DFT results

Calculations on hcp tantalum with optB88-vdW (remark: doubtful) yield an average electron speed at the Fermi level of 4.516 10⁵ m/s.
Calculations on hafnium nitride (P63/mmc, hexagonal) (-1.6% strain applied along the [0001] axis) with PBEsol (remark: doubtful) yield an average electron speed at the Fermi level of 6.677 10⁵ m/s.
With PBE, we obtain for Si2 Ti1 Zr1 (P-6m2, hexagonal) (remark: doubtful) an average electron speed at the Fermi level of 3.764 10⁵ m/s.
With r2SCAN, we obtain for CsCl-type lithium auride (remark: doubtful) an average electron speed at the Fermi level of 11.83 10⁵ m/s.